rev-vdW-DF2 predicts that an ordered monolayer of the thiol C12H26S (R-SH → RS* + ½ H2, R = dodecyl) on bare Cu(111) (3.64 molecules per nm², 1 per cell) (remark: without the metal adatoms that real thiolates bind) has a gauche defect count of the molecular tails of 0 per cell, an average number of bonds anchoring the adsorbate to the surface of 2 per molecule and a mean bonding distance between sulfur in the molecule and copper in the surface of 2.29 angstrom.

rev-vdW-DF2 gives an ordered monolayer of the amine C4H11N (R-NH2 → RNH2*, R = butyl) on bare Mo(110) surface (3.58 molecules per nm², 1 per cell) a gauche defect count of the molecular tails of 0 per cell, an average number of bonds anchoring the adsorbate to the surface of 1 per molecule and a bond length between the molecule's anchoring N atom and the substrate Mo of 2.31 angstrom.

rev-vdW-DF2 predicts that an ordered monolayer of the amine C10H6F17N (R-NH2 → RNH2*, R = 1H,1H,2H,2H-perfluorodecyl) on clean (101) facet of anatase-phase TiO2 (2.07 molecules per nm², 2 per cell) has a gauche defect count of the molecular tails of 0 per cell, an average number of bonds anchoring the adsorbate to the surface of 1 per molecule and a mean bonding distance between nitrogen in the molecule and titanium in the surface of 2.29 angstrom.

rev-vdW-DF2 gives an ordered monolayer of the alkyne C10H18 (Si-H* + R-C≡CH → Si-CH=CHR*, R = octyl) on Si(111), with one H on each top Si atom (5.21 molecules per nm², 2 per cell) a gauche defect count of the molecular tails of 0 per cell, an average number of bonds anchoring the adsorbate to the surface of 1 per molecule and a mean bonding distance between carbon in the molecule and silicon in the surface of 1.89 angstrom.

rev-vdW-DF2 predicts that an ordered monolayer of the amine C10H6F17N (R-NH2 → RNH2*, R = 1H,1H,2H,2H-perfluorodecyl) on adsorbate-free Cu2O(111) (2.15 molecules per nm², 2 per cell) (remark: a non-stoichiometric surface may be more stable; includes a rearrangement of the surface) has a gauche defect count of the molecular tails of 0 per cell, an average number of bonds anchoring the adsorbate to the surface of 1 per molecule and a mean bonding distance between nitrogen in the molecule and copper in the surface of 1.94 angstrom.

rev-vdW-DF2 predicts that an ordered monolayer of the carboxylic acid C12H24O2 (R-COOH → RCOO* + H*, R = undecyl, H* on a surface anion) on pristine m-HfO2(001) (3.79 molecules per nm², 1 per cell) (remark: includes a rearrangement of the surface) has a gauche defect count of the molecular tails of 0 per cell, an average number of bonds anchoring the adsorbate to the surface of 3 per molecule and a mean bonding distance between oxygen in the molecule and hafnium in the surface of 2.34 angstrom.

rev-vdW-DF2 gives an ordered monolayer of the thiol C12H26S (R-SH → RS* + ½ H2, R = dodecyl) on adsorbate-free TiN(100) (4.48 molecules per nm², 2 per cell) a gauche defect count of the molecular tails of 0 per cell, an average number of bonds anchoring the adsorbate to the surface of 2 per molecule and a mean bonding distance between sulfur in the molecule and titanium in the surface of 2.62 angstrom.

rev-vdW-DF2 predicts that an ordered monolayer of the phosphonic acid C11H25O3P (R-PO(OH)2 → RPO3H* + ½ H2, R = undecyl) on bare Co(0001) surface (3.17 molecules per nm², 1 per cell) has a gauche defect count of the molecular tails of 0 per cell, an average number of bonds anchoring the adsorbate to the surface of 2 per molecule and a mean bonding distance between oxygen in the molecule and cobalt in the surface of 2.00 angstrom.

rev-vdW-DF2 predicts that an ordered monolayer of the silanetriol C11H24O3Si (O-H* + R-Si(OH)3 → O-Si(OH)2R* + H2O, R = undec-10-enyl) on (101)-oriented α-cristobalite SiO2 with 4.9 × 10¹⁴ single ≡Si-OH groups per cm² (4.9 molecules per nm², 2 per cell) (remark: the silanes aren't cross-linked) has a gauche defect count of the molecular tails of 0 per cell, an average number of bonds anchoring the adsorbate to the surface of 1 per molecule and a mean bonding distance between silicon in the molecule and oxygen in the surface of 1.69 angstrom.

rev-vdW-DF2 gives an ordered monolayer of the alkyne C20H38 (R-C≡CH → RCC* + ½ H2, R = octadecyl) on bare Au(111) surface (3.92 molecules per nm², 2 per cell) (remark: without the herringbone reconstruction) a gauche defect count of the molecular tails of 0 per cell, an average number of bonds anchoring the adsorbate to the surface of 3 per molecule and a mean bonding distance between carbon in the molecule and gold in the surface of 2.27 angstrom.

rev-vdW-DF2 predicts that an ordered monolayer of the alcohol C12H26O (R-OH → RO* + H*, R = dodecyl, H* on a surface anion) on pristine m-ZrO2(-111) (4.51 molecules per nm², 2 per cell) (remark: protons moved, so the layer isn't quite the equation's product) has a gauche defect count of the molecular tails of 0 per cell, an average number of bonds anchoring the adsorbate to the surface of 1 per molecule and a mean bonding distance between oxygen in the molecule and zirconium in the surface of 2.20 angstrom.

rev-vdW-DF2 predicts that an ordered monolayer of the thiol C8H18S (R-SH → RS* + ½ H2, R = octyl) on bare W(110) surface (4.04 molecules per nm², 2 per cell) has a gauche defect count of the molecular tails of 0 per cell, an average number of bonds anchoring the adsorbate to the surface of 3.5 per molecule and a mean bonding distance between sulfur in the molecule and tungsten in the surface of 2.59 angstrom.